DFT results

[PBEsol ΔSCF on r²SCAN+rVV10 geometries] bare TiN(100) surface, surface Ti atom (bonded to 5 N, and to Cl of the adsorbate; 0.1 Å below the adsorbate-free surface's top heavy atom; one of 2 alike) beside intact adsorbed HfCp2Cl2, coverage 0.86 per nm² (remark: its lab check passed, but had no case like this): XPS chemical shift of Ti 2p3/2 from the substrate component = 0.12 eV
[r²SCAN ΔSCF on r²SCAN+rVV10 geometries] TiO2(110) (rutile, clean surface), surface Ti atom (bonded to 5 O, and to Cl of the adsorbate; 0.9 Å below the adsorbate-free surface's top heavy atom) beside reacted MoO2Cl2 (split into ClMoO2 (on O and Ti) and Cl (on Ti)), coverage 0.87 per nm² (remark: its lab check passed, but had no case like this; other products may be lower; less sure, as electrons probably drifted into a level that the hole pulls down; less sure for a transition metal in a compound): XPS chemical shift of Ti 2p3/2 from the substrate component = 0.17 eV, Ti 2p3/2 final-state shift vs. the substrate line = 0.04 eV